Q: What does r2SCAN+rVV10 give for C14H14CdN4O4 (Iba2, No. 45)?
A: The electron mass parallel to the c-axis is 5.6 m_0, the electron m* (∥ b) is 6.2 m_0 and the electron effective mass along a is 11 m_0.

Q: What does r2SCAN+U+rVV10 give for NiVBr6 (P-31m, No. 162)?
A: The in-plane (ab) electron effective mass is 4.8 m_0 and the electron mass parallel to the c-axis is 1.7 m_0.

Task: estimate the r2SCAN meta-GGA result for PrBS3 (Pna21, No. 33).
Answer: electron mass parallel to the c-axis 2.2 m_0, electron effective mass along a 2.6 m_0 and electron m* (∥ b) 4.0 m_0

Task: estimate the r2SCAN+U result for MgMnF6 (R-3, No. 148).
Answer: in-plane (ab) electron effective mass 7.5 m_0 and electron mass parallel to the c-axis 4.2 m_0

Q: What does r2SCAN meta-GGA give for CaIn2S4 (Cccm, No. 66)?
A: The electron effective mass along a is 0.26 m_0, the electron mass parallel to the c-axis is 0.78 m_0 and the electron m* (∥ b) is 1.3 m_0.

Q: What does r2SCAN+rVV10 give for K3Sb2Cl9 (P-3m1, No. 164)?
A: The in-plane (ab) electron effective mass is 0.87 m_0 and the electron mass parallel to the c-axis is 0.56 m_0.

Task: estimate the r2SCAN+rVV10 result for C10H22MgN4O16P4 (P-1, No. 2).
Answer: electron effective mass at 2° from [10−1] 9.4 m_0 and electron effective mass at 15° from [101] 22 m_0

Task: estimate the r2SCAN+rVV10 result for C13H8Co2MoO7 (P-1, No. 2).
Answer: electron m* at 5° relative to the a axis 39 m_0

Task: estimate the r2SCAN meta-GGA result for SrCa3La2Sb2O12 (P1, No. 1).
Answer: effective mass of electrons (4° from the normal to the a–c plane) 0.62 m_0, electron m* at 2° relative to the a axis 0.67 m_0 and electron mass 4° off the c-axis 0.69 m_0

Q: What does r2SCAN+rVV10 give for C6H6N6O3 (P21/m, No. 11)?
A: The electron m* (∥ b) is 11 m_0 and the electron mass parallel to the c-axis is 23 m_0.

Task: estimate the r2SCAN meta-GGA result for TbCuW2O8 (P-1, No. 2).
Answer: m_e* (9° from a*) 2.2 m_0, electron effective mass at 12° from [01−1] 4.8 m_0 and electron effective mass at 8° from [011] 8.5 m_0

Q: What does r2SCAN+U give for Na2Ni(SeO3)2 (P-3, No. 147)?
A: The in-plane (ab) electron effective mass is 4.0 m_0 and the electron mass parallel to the c-axis is 23 m_0.

Task: estimate the r2SCAN+rVV10 result for C18H48GeSi4 (R3, No. 146).
Answer: in-plane (ab) electron effective mass 0.90 m_0 and electron mass parallel to the c-axis 1.5 m_0

Q: What does r2SCAN meta-GGA give for KNbTeO6 (Ima2)?
A: The electron m* (∥ b) is 0.78 m_0, the electron effective mass along a is 1.4 m_0 and the electron mass parallel to the c-axis is 2.3 m_0.

Task: estimate the r2SCAN meta-GGA result for Ba2SrWO6 (I4/m, No. 87).
Answer: in-plane (ab) electron effective mass 1.1 m_0 and electron mass parallel to the c-axis 0.64 m_0

Q: What does r2SCAN meta-GGA give for Bi5TiNbWO15 (C2, No. 5)?
A: The electron m* (∥ b) is 0.72 m_0 and the electron mass parallel to the c-axis is 2.1 m_0.